Simulation summary

A surface Hf atom (bonded to 6 O and H; 0.8 Å below the adsorbate-free surface's top heavy atom; one of 2 alike) beside reacted trisilylamine (split into SiH3 (on O) and H6NSi2 (on Hf)) on bare monoclinic HfO2(-111) (coverage 0.76 per nm²) was studied in r2SCAN+rVV10 (remark: other products may be lower), where its shortest Hf–O bond length equals 1.96 Å, its max. Hf-O bond distance equals 2.32 Å and its d(Hf–H) equals 2.23 Å.